CaPdF6 in Fm-3m (+2% biaxial strain in the (111) plane) was studied in DFT-r2SCAN, where its lowest zone-centre optic mode frequency (negative when imaginary) equals -46.42 cm-1, its average high-frequency dielectric constant equals 2.246, its long-wavelength index of refraction (isotropic average) equals 1.499 and its optical birefringence (extraordinary minus ordinary) equals -0.009.
Within DFT-r2SCAN, AgCa2Pt3 in R-3m is found to have a lowest zone-centre optic mode frequency (negative when imaginary) of 62.62 cm-1.
Within DFT-r2SCAN, AlIn2Sc in P4/mmm (cell parameters taken from YIn2Al) is found to have a lowest zone-centre optic mode frequency (negative when imaginary) of 75.37 cm-1, a phonon-limited basal-plane resistivity at 300 K of 17.84 uOhm cm, a c-axis electron-phonon resistivity at 300 K of 20.62 uOhm cm, an electron-phonon coupling constant λ of 0.592 and a 300 K electron mean free path of 7.150 nm.
Within PET-OMat-S (machine-learned potential), Cd4S2SeTe in C2/m is found to have a lowest zone-centre optic mode frequency (negative when imaginary) of -39.44 cm-1.
HgS4Te2Zn5 in R3 (strained +3% in shear between [11-20] and [0001]) was studied in Stillinger-Weber (force field), where its lowest zone-centre optic mode frequency (negative when imaginary) equals 71.96 cm-1.
Within PET-OMat-S+D3(BJ) (machine-learned potential), InAl2Se3 in C2/m (on the lattice of InAl2Te3) is found to have a lowest zone-centre optic mode frequency (negative when imaginary) of 44.80 cm-1.
Within PET-MAD-S 1.6 (machine-learned potential), monoclinic fergusonite lutetium niobate is found to have a lowest zone-centre optic mode frequency (negative when imaginary) of 107.5 cm-1.
BaCaO6RaSe in F-43m was studied in vdW-DF2, where its lowest zone-centre optic mode frequency (negative when imaginary) equals 102.6 cm-1.
Br2CdCl2K2 in C2/m (biaxially strained by -2.25% in the (001) plane, cell otherwise fixed) was studied in DFT (LDA), where its lowest zone-centre optic mode frequency (negative when imaginary) equals 63.10 cm-1.
Within PET-OMAD-S (machine-learned potential), RbYS2 in R-3m is found to have a lowest zone-centre optic mode frequency (negative when imaginary) of 75.61 cm-1, an average κL at 300 K of 4.130 W/mK, a κ_lat ⊥ c at 300 K of 4.714 W/mK, a c-axis component of the lattice thermal conductivity tensor at 300 K of 2.963 W/mK and an average lattice thermal conductivity of the isotopically pure crystal at 300 K of 4.167 W/mK.
Within DFT-r2SCAN, Pt4ZnCuAl2 in Cmmm is found to have a lowest zone-centre optic mode frequency (negative when imaginary) of 22.45 cm-1.
Within DFT-r2SCAN, BGa2InPSb3 in Cm is found to have a lowest zone-centre optic mode frequency (negative when imaginary) of 34.76 cm-1.
Cd4MgO5 in I4/m (+2% (100) biaxial strain) was studied in DFT-PBEsol, where its lowest zone-centre optic mode frequency (negative when imaginary) equals -51.55 cm-1.
orthorhombic tungsten phosphide (+2% (010) biaxial strain) was studied in DFT-r2SCAN, where its lowest zone-centre optic mode frequency (negative when imaginary) equals 111.9 cm-1.
Within rVV10, HfS8Ti2V in P3m1 is found to have a lowest zone-centre optic mode frequency (negative when imaginary) of -129.7 cm-1.
BeCdO2 in Pmc2_1 was studied in DFT-PBEsol, where its lowest zone-centre optic mode frequency (negative when imaginary) equals 72.35 cm-1.
NiGe in P63/mmc (on the lattice of NiSn) was studied in DFT-PBEsol, where its lowest zone-centre optic mode frequency (negative when imaginary) equals 84.88 cm-1.
Within DFT-r2SCAN, Li2PbCl4 in C2/m is found to have a lowest zone-centre optic mode frequency (negative when imaginary) of 38.49 cm-1, an average high-frequency dielectric constant of 3.024 and a long-wavelength index of refraction (isotropic average) of 1.739.
Within DFT-PBEsol, AuBa2Cu in P6_3/mmc (uniaxial strain ε = -1.5% along [1-100]) is found to have a lowest zone-centre optic mode frequency (negative when imaginary) of 11.82 cm-1.
Within DFT-PBEsol, As3In6NP2 in P3m1 (biaxially strained by +2% in the (0001) plane, cell otherwise fixed) is found to have a lowest zone-centre optic mode frequency (negative when imaginary) of 28.54 cm-1.
Within DFT-HSE06, ZrIrNiSi2 in I-4m2 is found to have a lowest zone-centre optic mode frequency (negative when imaginary) of 137.4 cm-1.
C3Si2Ta in P3m1 (uniaxial strain ε = -1% along [0001]) was studied in DFT-r2SCAN, where its lowest zone-centre optic mode frequency (negative when imaginary) equals 98.51 cm-1.
1T-vanadium disulfide (uniaxial strain ε = +1.2% along [11-20]) was studied in rVV10, where its lowest zone-centre optic mode frequency (negative when imaginary) equals 148.7 cm-1.
Sc8Zr2ZnHg in I4/mmm (+2% uniaxial strain along [110], other dimensions held) was studied in DFT-r2SCAN, where its lowest zone-centre optic mode frequency (negative when imaginary) equals 58.31 cm-1.